Calculated properties

monoclinic Zr₂PtGe (P2₁/m), (010) surface, 7.8 Å film by HSE06 => density of states N(E) averaged over approximately E_F ± 0.2 eV 0.482 states/eV per atom
trigonal Hf₂NiCu₃Ga₂ (P3m1) by HSEsol => calculated band gap 0.00 eV
tetragonal ordered Ga₀.₈Al₀.₂Sb (I-4m2), Ge-on-Sb substitution (GeSb) (site 1 of 3), 1 in 15 by PBEsol => substitution energy 0.59 eV
tetragonal HfNi₈ (I4/mmm), (100) surface, 7.6 Å film by r2SCAN (remark: doubtful) => work function 4.56 eV
tetragonal scheelite BiVO₄, (101) surface, 14.0 Å film by HISS => ionization potential 7.25 eV
monoclinic LiAgLu₂Te₄ (P2/m) by PBEsol0 => calculated band gap 1.98 eV
orthorhombic ordered BaS₀.₂₅Se₀.₇₅ (Pmmm) by PBEsol => E_f -2.09 eV atom⁻¹
Pb3Se2S (Cmcm) by SOGGA => calculated band gap 0.00 eV